Within HSEsol, CaInVF$_6$ (P312) (uniaxially strained by -1.5% along [0001]) (remark: without LO-TO splitting) is found to have a maximum zone-center phonon frequency (no LO-TO splitting) of 517 cm^-1.